Simulation summary

Task: estimate the HSE result for glassy arsenic-antimony-selenium (9 at.% As, 23 at.% Sb and 68 at.% Se) (remark: a learned potential made the glass; the network and its density may be an artifact of the potential).
Answer: calculated gap without tail states 1.929 eV

Q: What does HSE give for glassy silicon-antimony-selenium (6 at.% Si, 23 at.% Sb and 71 at.% Se) (remark: a learned potential made the glass; the network and its density may be an artifact of the potential)?
A: The calculated gap without tail states is 2.165 eV.

Q: What does HSE give for glassy germanium-antimony-selenium-sulfur (10 at.% Ge, 25 at.% Sb, 51.4 at.% Se and 13.7 at.% S) (remark: a learned potential made the glass)?
A: The calculated gap without tail states is 2.251 eV.

Task: estimate the HSE result for glassy antimony-selenium (24 at.% Sb and 76 at.% Se) (remark: a learned potential made the glass; the network and its density may be an artifact of the potential).
Answer: calculated gap without tail states 2.018 eV